formula & symmetry & theory & average distance between Pb and its 4 nearest neighbours [Å] \\
\hline
Y2Rh2PbSi (yttrium rhodium lead silicide) & No. 74 & DFT-r2SCAN & 2.798 \\